DFT results

1. Mn1 V1 Zn1 in Ama2, no. 40: DFT-r2SCAN density of states N(E) averaged over approximately EF ± 0.4 eV 0.746 states/eV per atom
2. B4 Co1 Fe3 in C222_1, no. 20: DFT-PBEsol E_form -0.44 eV atom⁻¹
3. Fe1 S2 Se2 Zr2 in Cm, no. 8, ε_biax = +0.5% in the (001) plane: DFT (LDA) computed E_gap 0.00 eV
4. Ge1 Pd2 Pt2 Si1 in Cm, no. 8: DFT-r2SCAN computed E_gap 0.00 eV
5. Fe2 O6 Ru1 Sc1 in R3, no. 146: DFT-PBEsol net spin moment 0.10 Bohr magnetons per atom
6. Li2TaNbO6 in C2/m: DFT-PBEsol lattice parameter along the a axis 5.040 Å, b 9.596 Å, lattice parameter c 10.09 Å, mass density 5.347 g/cm^3, average nearest-neighbor distance ⟨dNN⟩ 1.976 Å, conventional-cell β 102.4 °
7. N2 Sc1 Y1 in P4/mmm, no. 123: PET-MAD-S 1.6 (machine-learned potential) frequency of the lowest Γ-point optical mode (negative values denote imaginary frequencies) 36.83 cm^-1
8. InGaS2, sheet, +1.5% uniaxial strain in its plane, at right angles to a shortest lattice vector: MACE-MPA-0 (machine-learned potential) strain energy Es 1.165 meV/atom, uniaxial stress (tension positive) 0.786 N/m